Calculated properties

HSE06+D3 predicts that HfZr2TiSe8 in C2/m has a mixing enthalpy with respect to R-3m Hf3TiSe8 and R-3m Zr3TiSe8 of 0.474 meV per atom. BEEF-vdW predicts that monoclinic Hf2ZrTiSe8 in C2/m (remark: doubtful: it includes the strain energy of another functional's geometry) has a mixing enthalpy with respect to R-3m Hf3TiSe8 and R-3m Zr3TiSe8 of 0.298 meV per atom.